First-principles data

ISe8V2 (I422), +0.75% uniaxial strain along [110]
functional: PET-MAD-S 1.6 (machine-learned potential)
volume: 27.0 Å³/atom

HfN3Ti2 (P-3m1)
functional: r2SCAN+rVV10
calculated band gap: 0.00 eV

4H-zinc sulfide, -0.8% biaxial strain in the (0001) plane
functional: PET-OMat-S+D3(BJ) (machine-learned potential)
lowest optical phonon at the zone centre (negative if imaginary): 56.61 cm⁻¹

Li2SrGeS4 (I-42m), -0.8% biaxial strain in the (001) plane
functional: PBE+D3
electron effective mass: 0.44 m_e

In8Te3Se3S2 (P3m1), -1.2% uniaxial strain along [1-100]
functional: PBE+D3(BJ)
volume: 30.6 Å³/atom

AlAs4In4P (Cm)
functional: r2SCAN
lattice constant a: 14.02 Å
lattice constant b: 4.217 Å
lattice constant c: 10.36 Å
density: 5.091 g/cm³
mean distance to the nearest neighbour: 2.547 Å
β of the conventional cell: 119.5 °

Mg6SeTe5 (P3m1), +1.8% shear strain between [1-100] and [0001]
functional: optB88-vdW
calculated smallest direct gap: 2.110 eV

AgCuO (Cmme), +2% uniaxial strain along [001]
functional: LAK
calculated smallest direct gap: 0.761 eV

N3NbTa2 (P-62m), +3% uniaxial strain along [0001]
functional: PBEsol
density of states within about 0.4 eV of the Fermi level: 0.120 states/eV per atom
energy relative to the unstrained cell: 17.93 meV/atom
uniaxial stress, positive in tension: 16.72 GPa

Al2BiLaO6 (R32)
functional: PBE
volume: 11.2 Å³/atom

Hf3NbO8 (P-4m2)
functional: LDA
density of states within about 0.4 eV of the Fermi level: 0.258 states/eV per atom

AlNbO4 (P-4m2)
functional: SevenNet-l3i5 (machine-learned potential)
remark: without LO-TO splitting
highest zone-center phonon: 671 cm-1